When Cl6 Pb1 Ti1 (space group R3) (+3% biaxial strain in the (0001) plane, other dimensions held) is calculated with DFT-LDA, the theoretical minimum direct band gap is 2.060 eV. We ran GGA-PBE on HfZrNiGe4 (space group Cmcm) and found that its E_f is -0.54 eV atom⁻¹. We ran GGA-PBE on Al3 In1 Sb4 (space group Amm2) (+2% uniaxial strain along [001], other dimensions held) and found that its mean nearest-neighbour (NN) spacing is 2.733 Å, its minimum first-shell distance around Sb is 2.697 Å and its distance from Sb to its farthest first-shell neighbor is 2.848 Å. When Hg8 S5 Se3 (space group P3m1) (-0.8% uniaxial strain along [0001]) is calculated with GGA-PBEsol, the length of lattice vector a is 4.239 Å, the c lattice constant is 27.47 Å, the mass per unit volume is 7.774 g/cm^3, the mean nearest-neighbour (NN) spacing is 2.567 Å, the minimum first-shell distance around Hg is 2.538 Å and the distance from Hg to its farthest first-shell neighbor is 2.660 Å.